DFT results

* Nb1 Ni3 Si2 (C2/m, monoclinic): DFT (r2SCAN) heat of formation -0.56 eV atom⁻¹
* Ba4 Fe2 O10 Pt1 (Cmce, orthorhombic): r2SCAN+U pressure derivative of the band gap 11.3 meV/GPa, computed V(dE_g/dV) -1.16 eV, computed rate of change of the minimum vertical gap with the natural logarithm of volume -1.34 eV, logarithmic volume derivative of the magnetic moment 0.21, bulk modulus B 103 GPa
* P2 S6 V1 (P1, triclinic): r2SCAN+rVV10 pressure derivative of the band gap -46.4 meV/GPa, computed V(dE_g/dV) 0.97 eV, computed rate of change of the minimum vertical gap with the natural logarithm of volume 0.95 eV, logarithmic volume derivative of the magnetic moment 0.13, bulk modulus B 21.0 GPa
* C$_{13}$H$_{19}$NO$_{3}$ (P-1, triclinic): r2SCAN+rVV10 electron effective mass for density of states calculations 4.2 m₀, N$_{c}$ at 300 K 2.2e+20 cm⁻³, gap to the next-higher conduction band 0.03 eV, m$_{h}$ 10 m₀, valence band DOS mass 9.9 m₀, effective DOS N$_{v}$ (T = 300 K) 7.8e+20 cm⁻³
* Cs3La2PuSe6 (C2/m): r2SCAN+rVV10 Cs 5p orbital occupancy per atom 6.0, centre of gravity of the occupied Cs 5p states with respect to the top of the valence band -8.91 eV, La 5d orbital occupancy per atom 1.7, La 4f orbital occupancy per atom 0.2, centre of gravity of the occupied La 4f states with respect to the top of the valence band -1.60 eV, Pu 6d orbital occupancy per atom 2.0
* Al2 Bi4 Sr3 (C2/c, monoclinic): r2SCAN+rVV10 mean Bader charge on strontium atoms 1.41 e, mean Bader charge on aluminum atoms 1.45 e, mean Bader charge on bismuth atoms -1.78 e
* NiAlTeO6 (P42nm): hybrid DFT (HSE06) highest Ni on-site moment magnitude within atom-centered spheres 0.91 Bohr magnetons
* Ag1 In1 S4 Zn2 (I-42m, tetragonal): DFT (r2SCAN) electric field gradient (EFG) V$_{zz}$ at silver nuclei -1.23 ×10²¹ V/m², Ag-site field-gradient asymmetry parameter 0.00, electric field gradient (EFG) V$_{zz}$ at zinc nuclei 1.49 ×10²¹ V/m², Zn-site field-gradient asymmetry parameter 0.00, Zn quadrupolar coupling constant C$_{Q}$ (absolute value) 4.39 MHz, Zn NQR frequency ν$_{NQR}$ (highest line) 1.32 MHz
* Ba1 Ni9 Sc2 (R-3m, rhombohedral): DFT (r2SCAN) heat of formation -0.17 eV atom⁻¹
* Al2 O9 Sr3 Ti1 (P-3m1, trigonal): DFT (r2SCAN) ratio of absorption cross-section to particle volume for a small sphere suspended in water at wavelengths of 400 to 700 nm 3.4 μm²/μm³, ratio of absorption cross-section to particle volume for a small sphere suspended in water at wavelengths of 700 to 1350 nm 28 μm²/μm³
* TmRe2 (P63/mmc): DFT (r2SCAN) interband imaginary permittivity ε″ at 3 eV 17, interband imaginary permittivity ε″ at 5 eV 10
* Al1 F6 Pb1 Tl1 (Imma, orthorhombic): hybrid DFT (HSE06) computed E$_{g}$^dir 5.60 eV, computed SOC-corrected band gap 5.24 eV, computed lowest direct bandgap including spin-orbit interaction 5.24 eV
* Ag2CdSiTe2Se2 (C2): r2SCAN+rVV10 energy spacing of the two uppermost valence bands 0.01 eV
* Y8C3NSe3 (R-3m): DFT (r2SCAN) ratio of absorption cross-section to particle volume for a small sphere suspended in water at wavelengths of 400 to 700 nm 14 μm²/μm³, ratio of absorption cross-section to particle volume for a small sphere suspended in water at wavelengths of 700 to 1350 nm 7.1 μm²/μm³
* Ba8 Co1 O32 Si8 Ti3 (P4, tetragonal): r2SCAN+U electric field gradient (EFG) V$_{zz}$ at cobalt nuclei -10.3 ×10²¹ V/m², Co-site field-gradient asymmetry parameter 0.00, Co quadrupolar coupling constant C$_{Q}$ (absolute value) 104 MHz, Co NQR frequency ν$_{NQR}$ (highest line) 22.4 MHz
* Ga9 Ru5 Sr2 (I4/mmm, tetragonal): DFT (r2SCAN) CIELAB lightness 77, a* -3, CIELAB b* (+ yellow, − blue) 9, C* 9